Computed values

hexagonal Pt3Pd(0001) surface (P63/mmc, no. 194), film thickness 4.6 Å / r²SCAN+SOC / WF 5.5 eV
monoclinic Co2Cu5(100) surface (C2/m, no. 12), film thickness 4.1 Å / HSE06 / theoretical E_g 0.0 eV
rhombohedral Cs3KTa3BiO12 (R-3m, no. 166) / r2SCAN / formation energy from the elements -2.3 eV per atom
tetragonal U2Ru2Sn(100) surface (P4/mbm, no. 127), film thickness 7.5 Å / r²SCAN+SOC / N(E) within ~0.2 eV of E_F 1.949 states/eV per atom
triclinic Mn2TiSe4 (P1, no. 1), I_Se (next to 3 Mn and 1 Ti), 1 out of 20 / r2SCAN / energy of substitution 0.4 eV
BiRhBr6, two-dimensional crystal / r2SCAN / electron affinity 4.8 eV
IrNiO4, (001) surface slab, ~10 Å thick, indexed on the ordered crystal's axes / PBEsol / WF 6.0 eV
NiAgZn4 (C2/m), (100) surface, 17.2 Å film / r2SCAN / WF 3.8 eV